First-principles data

[DFT (r2SCAN)] Mg3(PO4)2 (space group P21/c): self-trapping energy for holes = 1.44 eV, position of the hole polaron level relative to the valence band edge = 3.46 eV, O-centered hole polaron level depth = 3.46 eV
[DFT (r2SCAN)] YMg5Zn14O(OH)20F19 (space group P1): self-trapping energy for holes = 1.31 eV, position of the hole polaron level relative to the valence band edge = 2.79 eV
[r2SCAN+rVV10] CsTiO(OH)3 (space group R-3m): self-trapping energy for holes = 1.01 eV, position of the hole polaron level relative to the valence band edge = 2.66 eV, O-centered hole polaron level depth = 2.66 eV
[r2SCAN+rVV10] Ta₂NF₇ (space group C2/m, no. 12): self-trapping energy for holes = 1.28 eV, position of the hole polaron level relative to the valence band edge = 3.00 eV
[DFT (r2SCAN)] Na7AgSi4O12 (space group P1): self-trapping energy for holes = 1.19 eV, position of the hole polaron level relative to the valence band edge = 2.49 eV
[r2SCAN+rVV10] K₃H(CO₃) (space group R-3c, no. 167): self-trapping energy for holes = 0.36 eV, position of the hole polaron level relative to the valence band edge = 1.09 eV
[r2SCAN+rVV10] dicesium oxalate (space group Pbam, no. 55): self-trapping energy for holes = 1.21 eV, position of the hole polaron level relative to the valence band edge = 3.04 eV
[r2SCAN+rVV10] Si₄B₄O₇N₄H₂ (space group Pm, no. 6) (remark: no self-trapped carrier was found): self-trapping energy for holes = 0.00 eV
[DFT (r2SCAN)] Al₂BeSiN₄ (space group Pmn2₁, no. 31): self-trapping energy for holes = 0.28 eV, position of the hole polaron level relative to the valence band edge = 1.45 eV
[DFT (r2SCAN)] hafnium(IV) silicate (space group I4₁/amd, no. 141): self-trapping energy for holes = 0.36 eV, position of the hole polaron level relative to the valence band edge = 1.36 eV
[r2SCAN+rVV10] silicon(IV) sulfide (space group P2₁/c, no. 14): self-trapping energy for holes = 0.10 eV, position of the hole polaron level relative to the valence band edge = 0.76 eV
[r2SCAN+rVV10] ordered Sr₀.₅Ca₀.₅O₂H (space group P2/m, no. 10): self-trapping energy for holes = 1.36 eV, position of the hole polaron level relative to the valence band edge = 2.90 eV
[DFT (r2SCAN)] Ge₂Ta₂O₉ (space group C2/c, no. 15): self-trapping energy for holes = 0.52 eV, position of the hole polaron level relative to the valence band edge = 1.74 eV
[DFT (r2SCAN)] Sc₂MgO₄ (space group Fd-3m, no. 227): self-trapping energy for holes = 0.45 eV, position of the hole polaron level relative to the valence band edge = 1.68 eV
[DFT (r2SCAN)] Al₈BeZn₃O₁₆ (space group P-4m2, no. 115): self-trapping energy for holes = 0.42 eV, position of the hole polaron level relative to the valence band edge = 1.03 eV
[r2SCAN+rVV10] YAgCs₂Cl₆ (space group Fm-3m, no. 225): self-trapping energy for holes = 0.61 eV, position of the hole polaron level relative to the valence band edge = 1.41 eV